Computed values

When Tl2CdCl4 in #139 (at the lattice parameters of Cs2CdCl4) is calculated with WC, the mean electron effective mass is 0.45 m_e.
We ran PET-OMAD-S+D3(BJ) (machine-learned potential) on antifluorite K2Se in #225 and found that its mean lattice thermal conductivity at 300 K is 3.489 W/(m K) and its mean lattice thermal conductivity at 300 K with a single isotope of each element is 3.527 W/(m K).
We ran PBEsol on ordered Ge0.25Si0.75 in #115 (+1.5% shear deformation between [110] and [001]) and found that its energy relative to the unstrained cell is 1.022 meV/atom and its shear stress is 1.058 GPa.
We ran PBEsol on PdTi in #123 and found that its density is 8.583 g/cm³, its mean distance to the nearest neighbour is 2.752 Å, its lattice constant a is 2.787 Å, its lattice constant c is 3.843 Å and its mean distance from the Ti site to its 12 nearest neighbours is 2.764 Å.